First-principles data

When a free-standing 2D crystal of SnGeSb4Te8 in C2/m (N = 2 layers) is calculated with HSE06@PBE, the electron affinity is 4.07 eV.